Simulation summary

When the aqueous cleavage of the Si-Si bond of SiH(OSiH3)(SiH3)-SiH3 (a cluster model of silicon's native oxide) by water (helped by NH3) (3 further explicit waters, etchant at 1 mol/L, associative path) is calculated with PBE0-D3(BJ)/SMD//B3LYP-D4 (remark: this method missed its lab check), the Gibbs energy of activation at 25 °C taken as the largest increase from the reactants or any preceding minimum is 53.7 kJ mol⁻¹ and the log₁₀(k_TST/s⁻¹) per bond (25 °C, [etchant] = 1 M) is 3.4.
When an In atom (bonded to 4 O and 1 H; to 5 O without the defect; 1.88 Å from the defect) at interstitial H (charge -1; as H on metal; nearest metals Zn at 1.7 Å, In at 1.9 Å, Zn at 2.9 Å, Zn at 3.4 Å and Ga at 3.5 Å) in amorphous In-Ga-Zn oxide (In:Ga:Zn = 2:1:3) is calculated with r²SCAN (remark: such values missed their lab check, which had only other elements; a learned potential made the glass; usually not the lowest form at this charge; includes a lasting rearrangement of the glass), the ¹¹⁵In C_Q is 223 MHz and the quadrupole asymmetry parameter η is 0.32.
When a Cl atom (bonded to Al) of intact adsorbed AlCl3 on pristine GaN (10-10) facet (coverage 1.01 per nm²) is calculated with r2SCAN ΔSCF on r2SCAN+rVV10 geometries (remark: not checked against measurements; at best metastable, as a reacted form is lower), the Cl 2p3/2 XPS chemical shift referenced to the Cl atom bonded to Al in the free AlCl3 molecule is -2.34 eV, the initial-state component of the Cl 2p3/2 binding energy shift with respect to Cl bound to Al in gaseous AlCl3 is -0.67 eV and the electronic relaxation part of the chlorine 2p3/2 XPS shift, referenced to Cl attached to Al in AlCl3 vapour is -1.67 eV.
We ran HSE06 on the (Nb_Sn + In_Sn) complex in rutile SnO2 (charge +1, spin 1/2, about Cs symmetry, nucleus: Sn with 6 O at 2.01 to 2.18 Å, 2.18 Å from the atom with the most spin) (remark: the isotropic part lacks core polarization) and found that its isotropic ¹¹⁹Sn hyperfine coupling constant A_iso is 102 MHz and its anisotropic part (A∥ − a)/2 of the ¹¹⁹Sn hyperfine interaction is 5.48 MHz.
We ran HSE06 on the (O_C + Al_C) complex in diamond (C) (charge 0, spin 1/2, about Cs symmetry, nucleus: C with 4 C at 1.53 to 1.55 Å, 2.34 Å from the atom with the most spin) and found that its isotropic ¹³C hyperfine coupling constant is 29.3 MHz, its ¹³C anisotropic hyperfine parameter b (A∥ = a + 2b) is 3.53 MHz, its net spin within the atom's Voronoi cell is 0.029 electrons, its integrated s spin density inside the atomic PAW sphere is 0.004 electrons and its spin-up minus spin-down p occupation in the atom's PAW sphere is 0.016 electrons.
We ran optB88-vdW//rev-vdW-DF2 on the reaction Ni(tmeda)Cl2* + Al* → Ni(tmeda)Cl* + AlCl* on Al-terminated NiAl(100) (tmeda: tetramethylethylenediamine) (remark: the same calculation in rev-vdW-DF2 missed its lab check; the barrier may be too low, as DFT didn't follow the whole path; the barrier may be far too high, as the path may not begin at the reactant's lowest pose) and found that its E_act vs. separately adsorbed reactants is 1.14 eV.
When an unsupported 8-cation-layer HfO2 (100) slab cleaved from the tetragonal P42/nmc phase (indexed on a 3.6 × 3.6 × 5.2 Å cell, with 1 × (O replaced by NH) on each face per 37 Å² cell) is calculated with r2SCAN+rVV10 (remark: not checked against measurements; it may have no barrier to the lower form; only metastable), the surface excess stress parallel to the cell edge of length 5.16 Å (positive values indicate tension) is 1.82 N/m, the surface stress τ transverse to the 5.16 Å unit-cell edge (τ > 0 tensile) is 7.54 N/m and the magnitude of the surface stress fxy (x along the 5.16 Å cell edge) is 0.20 N/m.
We ran LDA on polar orthorhombic (Pca21) ZrO2 with Be on 3.12% of the cation sites and compensating vacancies on 1.56% of the O sites ((111) film at +2% biaxial strain, one quasi-random Zr31BeO63 cell, uniform polarization reversal with the polar and spacer layers swapping roles) (remark: not checked against measurements) and found that its energy difference between the reversed and initial states at fixed dopant positions is -2.2 meV per formula unit and its Ps along c (ΔP/2) is 42.7 μC/cm².